r2SCAN gives rhombohedral Mg1 Pd8 Y3 (R3m) a reflectivity at 450 nm of 54 %, a reflectivity at 550 nm of 60 %, a reflectivity at 633 nm of 57 % and a reflectivity at 650 nm of 56 %.

r2SCAN predicts that tetragonal Pd7 Si2 Y1 (I4/mmm) has a reflectivity at 450 nm of 54 %, a reflectivity at 550 nm of 54 %, a reflectivity at 633 nm of 52 % and a reflectivity at 650 nm of 51 %.